First-principles data

| crystal | space group | theory | result |
|---|---|---|---|
| ScPdSi | Pnma | r2SCAN | ωp 3.2 eV; vF,rms 0.36 ×10⁶ m/s; logarithmic average phonon frequency ω_log 14 meV; ħω̄_2 19 meV; electron-phonon coupling constant λ times mean square phonon energy 220 meV²; phonon energy ħω where cumulative λ(ω) reaches λ/2 14 meV |
| Cu15Si4-type Li₁₅Ge₄ | - | r2SCAN | ωp 1.7 eV; vF,rms 0.21 ×10⁶ m/s; logarithmic average phonon frequency ω_log 25 meV; ħω̄_2 33 meV; electron-phonon coupling constant λ times mean square phonon energy 500 meV²; phonon energy ħω where cumulative λ(ω) reaches λ/2 30 meV |
| Y₂CuAuAl₆ intermetallic | P4mm | PBEsol + spin-orbit coupling | Drude plasma frequency in the a direction 4.4 eV; Drude plasma energy ħω_p in the c direction 3.0 eV |
| lanthanum gold silicide LaAu₂Si₂ | I4/mmm | PBEsol + spin-orbit coupling | ωp 4.7 eV; vF,rms 0.76 ×10⁶ m/s; logarithmic average phonon frequency ω_log 12 meV; ħω̄_2 20 meV; electron-phonon coupling constant λ times mean square phonon energy 130 meV²; phonon energy ħω where cumulative λ(ω) reaches λ/2 9.2 meV |